[ωB97M-V/C-PCM//B3LYP-D4] oxidation of the Si–H bond in SiH(OH)2-H by H2O2 in aqueous solution, 3 further explicit waters, etchant at 1 mol/L, one-step oxidation (remark: this method missed its lab check): Gibbs energy of the reactant complex relative to the separated reactants (25 °C) = 20.2 kJ/mol, Gibbs energy of the transition state relative to the separated reactants (Si-O forms, H-O forms, Si-H breaks and O-O breaks, 25 °C) = 127.4 kJ/mol, Gibbs energy of the product complex relative to the separated reactants (25 °C) = -441.2 kJ/mol
[ωB97M-V/C-PCM//B3LYP-D4] F⁻-mediated splitting of MoO2(OH)-OMoO2OH (MoO3 model cluster) at its Mo–O bond under aqueous conditions, no further explicit waters, etchant at 1 mol/L, a path on which the metal first binds the new group (remark: this method missed its lab check; includes the metal's uptake of water; the metal may hold too few waters; with so few waters the separated reactants lie too high, so the etchant seems too reactive; forms with a further bridge, which can be much lower, were left out): Gibbs energy of the reactant complex relative to the separated reactants (25 °C) = -99.1 kJ/mol, Gibbs energy of the first transition state relative to the separated reactants (Mo-F forms and H transfer, 25 °C) = -96.7 kJ/mol, Gibbs energy of the intermediate relative to the separated reactants (with the bond whole and a new group other than water on the metal, 25 °C) = -120.3 kJ/mol, Gibbs energy of the product complex relative to the separated reactants (25 °C) = -106.5 kJ/mol
[PBE0-D3(BJ)/SMD//B3LYP-D4] the aqueous cleavage of the Si-O bond of Si(CH2NH2)(OH)2-OSiH3 (a cluster model of a low-k film or a silane's monolayer) by water (helped by H3PO4), 3 further explicit waters, etchant at 1 mol/L, associative path (remark: this method missed its lab check): Gibbs energy of the reactant complex relative to the separated reactants (25 °C) = -41.0 kJ/mol, Gibbs energy of the first transition state relative to the separated reactants (Si-O forms, 25 °C) = 4.0 kJ/mol, Gibbs energy of the first intermediate relative to the separated reactants (adduct, 25 °C) = 1.5 kJ/mol, Gibbs energy of the second transition state relative to the separated reactants (H transfer, 25 °C) = 13.3 kJ/mol, Gibbs energy of the second intermediate relative to the separated reactants (adduct, 25 °C) = 11.1 kJ/mol, Gibbs energy of the third transition state relative to the separated reactants (Si-O breaks and H transfer, 25 °C) = 16.3 kJ/mol
[ωB97M-V/C-PCM//B3LYP-D4] the aqueous cleavage of the Si-N bond of Si(NH2)2(OH)-NHSiH3 (a cluster model of silicon nitride) by acid hydrolysis with H3O⁺, 2 further explicit waters, etchant at 1 mol/L, associative path (remark: this method missed its lab check): Gibbs energy of the reactant complex relative to the separated reactants (25 °C) = -38.1 kJ/mol, Gibbs energy of the first transition state relative to the separated reactants (Si-O forms, 25 °C) = -20.2 kJ/mol, Gibbs energy of the first intermediate relative to the separated reactants (adduct, 25 °C) = -26.2 kJ/mol, Gibbs energy of the second transition state relative to the separated reactants (3 H transfers, 25 °C) = -12.9 kJ/mol, Gibbs energy of the second intermediate relative to the separated reactants (adduct, 25 °C) = -79.6 kJ/mol, Gibbs energy of the third intermediate relative to the separated reactants (adduct, 25 °C) = -50.7 kJ/mol
[PBE0-D3(BJ)/SMD//B3LYP-D4] H3PO4-mediated Si–O bond cleavage of Si(OH)3-OH in water, no further explicit waters, etchant at 1 mol/L, associative path (remark: this method missed its lab check): Gibbs energy of the reactant complex relative to the separated reactants (25 °C) = 9.9 kJ/mol, Gibbs energy of the first transition state relative to the separated reactants (Si-O forms and H transfer, 25 °C) = 55.8 kJ/mol, Gibbs energy of the first intermediate relative to the separated reactants (adduct, 25 °C) = 35.7 kJ/mol, Gibbs energy of the second intermediate relative to the separated reactants (adduct, 25 °C) = 33.4 kJ/mol, Gibbs energy of the second transition state relative to the separated reactants (Si-O breaks, 25 °C) = 35.8 kJ/mol, Gibbs energy of the product complex relative to the separated reactants (25 °C) = -1.7 kJ/mol
[ωB97M-V/SMD//B3LYP-D4] NH3-assisted Si-N hydrolysis step in aqueous etching of SiCN (modeled by the Si(CH3)(NH2)2-NHSiH3 cluster), 3 further explicit waters, etchant at 1 mol/L, associative path (remark: this method missed its lab check): Gibbs energy of the reactant complex relative to the separated reactants (25 °C) = 18.6 kJ/mol, Gibbs energy of the first intermediate relative to the separated reactants (adduct, 25 °C) = 80.6 kJ/mol, Gibbs energy of the second intermediate relative to the separated reactants (adduct, 25 °C) = 8.0 kJ/mol, Gibbs energy of the third intermediate relative to the separated reactants (adduct, 25 °C) = 49.3 kJ/mol, Gibbs energy of the fourth intermediate relative to the separated reactants (adduct, 25 °C) = 30.5 kJ/mol, Gibbs energy of the product complex relative to the separated reactants (25 °C) = -24.4 kJ/mol
[r2SCAN-D4/SMD//B3LYP-D4] the aqueous cleavage of the Al-O bond of AlCl2(H2O)-OAl(OH)2(H2O) (a cluster model of Al2O3) by OH⁻, 3 further explicit waters, etchant at 1 mol/L, hydrolysis (remark: this method missed its lab check; includes the metal's uptake of water; the metal may hold too few waters; forms with a further bridge, which can be much lower, were left out): Gibbs energy of the reactant complex relative to the separated reactants (25 °C) = -72.5 kJ/mol, Gibbs energy of the transition state relative to the separated reactants (Al-O breaks, 25 °C) = -49.4 kJ/mol, Gibbs energy of the product complex relative to the separated reactants (25 °C) = -71.2 kJ/mol
[ωB97M-V/SMD//B3LYP-D4] aqueous-phase attack of the H2F3⁻ ion that cleaves the Si–N bond of Si(OH)F2-NHSiH3 (a cluster representing silicon nitride), 3 further explicit waters, etchant at 1 mol/L, associative path (remark: this method missed its lab check): Gibbs energy of the reactant complex relative to the separated reactants (25 °C) = 15.3 kJ/mol, Gibbs energy of the first transition state relative to the separated reactants (Si-F forms, 25 °C) = 23.9 kJ/mol, Gibbs energy of the first intermediate relative to the separated reactants (adduct, 25 °C) = 0.4 kJ/mol, Gibbs energy of the second transition state relative to the separated reactants (2 H transfers, 25 °C) = 10.5 kJ/mol, Gibbs energy of the second intermediate relative to the separated reactants (adduct, 25 °C) = -20.3 kJ/mol, Gibbs energy of the product complex relative to the separated reactants (25 °C) = -57.0 kJ/mol